[hybrid DFT (HSE06)] CuPt2Si (No. 123): calculated band-gap energy = 0.0 eV
[OFR2] SnSi3 (Pmmn), -1.5% biaxial strain in the (010) plane: cell volume per atom = 23 Å³ per atom
[hybrid DFT (HSE06)] ordered Zr2.5Ti0.5Sn (No. 139), +3% [001]/[110] shear strain: calculated band-gap energy = 0.0 eV
[hybrid DFT (HSE06)] Zn3Cd2S3Te2 (No. 160): calculated band-gap energy = 0.6 eV
[DFT (r2SCAN)] Sr2ZrPbO6 (Pm): minimum optical phonon frequency ω_min at the Γ point (imaginary modes negative) = 52.81 cm^-1
[hybrid DFT (HSE06)] Pd3Zn6IrRu2 (No. 65): cell volume per atom = 14 Å³ per atom
[DFT (PBEsol)] AgCu2Ti (No. 99): Debye temperature from elastic wave velocities = 299.4 K
[HSEsol] Zn2Ca2SiGe (No. 12): DOS within ~0.4 eV of EF = 0.176 states/eV per atom, ΔH_mix relative to CaZnSi (P63/mmc) and CaZnGe (P63/mmc) = 0.069 meV per atom
[GAM] Ga2AlNAs2 (No. 44), uniaxial strain ε = +1.5% along [100]: energy relative to the unstrained structure = 1.820 meV per atom, longitudinal stress in uniaxial tension (+) or compression (−) = 2.060 GPa
[DFT (r2SCAN)] Zr3ZnN (No. 47): cell volume per atom = 18 Å³ per atom
[DFT (r2SCAN)] wurtzite boron phosphide, uniaxial strain ε = +1.6% along [11-20]: length of lattice vector a = 3.196 angstrom, c = 5.287 angstrom, density ρ = 2.942 g cm⁻³, ⟨dNN⟩ = 1.958 angstrom, shortest bond length from B to its first coordination sphere = 1.958 angstrom, distance from B to its farthest first-shell neighbor = 1.981 angstrom [observed: unstrained BP (sphalerite, F-43m): density 2.97 g/cm³ (theoretical (X-ray) density)]
[PET-OMat-S (machine-learned potential)] Mn2Co3Al (Cmmm): minimum optical phonon frequency ω_min at the Γ point (imaginary modes negative) = 131.4 cm^-1